Computed values

H|Si3|Br at −2.6% strain with 5×10¹² electrons per cm² by r2SCAN meta-GGA => bandgap Stark shift -58 meV
H|Si1Ge1|H at +2.1% strain with 25×10¹² holes per cm² by VASP (PBE, rigid bands) => bandgap Stark shift -35 meV
Br/Ge3/CN stack at −1.5% strain and 1.9E13 electrons/cm² by Quantum ESPRESSO (PBE, charged gate) => bandgap Stark shift 3 meV, capacitance-equivalent thickness (CET) 1.35 nm
electron-doped CH3/Si5/H (ns = 9×10¹² cm⁻², ε = −2%) by r2SCAN meta-GGA => bandgap Stark shift -41 meV, capacitance-equivalent thickness (CET) 1.76 nm
Br–Si4–H slab stretched by 1.5% and holding 16×10¹² holes per square centimeter by VASP (PBE, rigid bands) => bandgap Stark shift 33 meV, capacitance-equivalent thickness (CET) 1.53 nm
Cl|Si3|H at −2.1% strain with 20×10¹² holes per cm² by VASP (PBE, rigid bands) => bandgap Stark shift 19 meV
CN|Ge1Si1Ge1|NC at −3% strain with 8.3×10¹² electrons per cm² by our DFT code (LDA, rigid bands) => bandgap Stark shift -27 meV, capacitance-equivalent thickness (CET) 1.81 nm
H|Si5|H at +3% strain with 24×10¹² holes per cm² by our DFT code (LDA, charged gate) => bandgap Stark shift -46 meV, gate voltage -2.41 V, capacitance-equivalent thickness (CET) 1.72 nm
F/Si2Ge1/Br slab with a sheet electron concentration of 6×10¹² cm⁻² by r2SCAN meta-GGA => bandgap Stark shift -108 meV
H/Si2/H slab under 1% compressive strain at an electron density of 1.5×10¹³ cm⁻² by Quantum ESPRESSO (PBE, charged gate) => bandgap Stark shift -6 meV, capacitance-equivalent thickness (CET) 1.65 nm
Br|Si3|H at +3% strain with 17×10¹² holes per cm² by r2SCAN meta-GGA => bandgap Stark shift 34 meV, capacitance-equivalent thickness (CET) 1.40 nm
CCH|Si1Ge4Si1|Cl at +0.5% strain with 4×10¹² holes per cm² by our DFT code (LDA, charged gate) => bandgap Stark shift -89 meV, gate voltage 1.01 V, capacitance-equivalent thickness (CET) 2.23 nm